r2SCAN+rVV10 predicts that (1-ethyl-1,4-cyclohexadiene)(ethylbenzene)ruthenium adsorbed on a full inhibitor layer of 3-hexyne (bound by hexyne → C6H9* + ½ H2; 2.8 per nm²), less one molecule per cell, on clean TiN (100) facet (1.78 nm² cell) has a shortest distance from the molecule's H to the surface's Ti of 3.06 Å, a height of the precursor's Ru above the undisturbed layer's top heavy atom of 0.3 Å and a net Bader charge of the adsorbed molecule of -0.01 e.